Simulation summary

DFT (PBEsol) gives Ge2 Si2 Ta1 V1 (#38) a longitudinal sound velocity v_l (polycrystalline) of 6.401 km/s, a transverse acoustic velocity v_T in polycrystalline form of 3.942 km/s and an elastic-constant Debye temperature T_D of 532.8 K. DFT (PBEsol) gives Ag1 Pt4 (#87) (on the lattice of Pt4Cu) (remark: without LO-TO splitting) a highest optical phonon frequency at Γ of 223 cm-1. r2SCAN meta-GGA gives Hg1 Mn1 O2 Se2 Sr2 (#8) a CBM effective mass of 0.23 mₑ. revTPSS gives Al1 Ga1 N2 (#129) (+0.8% biaxial strain in the (001) plane) a computed minimum direct energy gap of 2.190 eV. DFT (PBEsol) gives Mn3 Nb2 Ti1 (#123) (-0.5% uniaxial strain along [100]) a mean atomic volume of 13.5 Å^3/atom. HSE06 hybrid DFT gives C2 Si1 Ta1 (#186) (remark: doubtful: it includes the strain energy of another functional's geometry) an E_f of 0.07 eV per atom. PET-OMat-S (machine-learned potential) gives InAl4N2Sb3 (R3m) a lowest q = 0 optical phonon frequency ν_opt (minus sign if imaginary) of 31.78 cm-1. DFT (PBEsol) predicts that lithium hydrogen selenide (LiHSe) (#9) (+1.6% uniaxial strain along [001]) has an energy difference ΔE with respect to the unstrained lattice of 0.342 meV atom⁻¹ and a tension-positive uniaxial stress of 0.395 GPa. MACE-MPA-0+D3(BJ) (machine-learned potential) gives Ga2PAs (P3m1) (+2.25% shear strain between [11-20] and [1-100]) a lowest q = 0 optical phonon frequency ν_opt (minus sign if imaginary) of 40.31 cm-1. r2SCAN meta-GGA gives Cd2 Mg1 S1 Te2 (#8) a CBM effective mass of 0.16 mₑ. r2SCAN+D4 predicts that Cd2 S3 Se1 Si1 (#1) (remark: doubtful: it includes the strain energy of another functional's geometry) has an E_f of -0.78 eV per atom. HSE06 hybrid DFT gives CaInCrF6 (P312) a CBM effective mass of 1.61 mₑ.